Computed values

## Ga₃PtY₄ [Imm2, no. 44]
HISS results
calculated band gap: 0.00 eV

## ordered Ta₁.₅Nb₀.₅Ru [Pm, no. 6]
HISS results
calculated band gap: 0.00 eV

## Pt₄MgCa₂Ge₃ [P4̄m2, no. 115]
HISS results
cell volume per atom: 18.8 Å³ per atom

## AlTi₂C MAX phase [P6₃/mmc, no. 194], -1% [0001] uniaxial strain
DFT (r2SCAN) results
mean lateral strain ε_lat: 0.166 %

## InPd₃Ag₃Sb [Imm2, no. 44], +1.2% (010) biaxial strain
rev-vdW-DF2 results
density of states within about 0.2 eV of the Fermi energy: 0.378 states/eV per atom

## MoCrP₂ [P6̄m2, no. 187], P6̄m2 configuration, 6% heteroatomic pairs
DFT (r2SCAN) results
cell volume per atom: 13.4 Å³ per atom

## ZrY₂CaO₆ [R3, no. 146], [0001]–[112̄0] shear strain: +2.25%
hybrid DFT (HSE06) results
calculated band gap: 6.28 eV

## Mn3FeSn2F12 [C2]
SCAN+rVV10 results
net magnetization: 1.06 μB per atom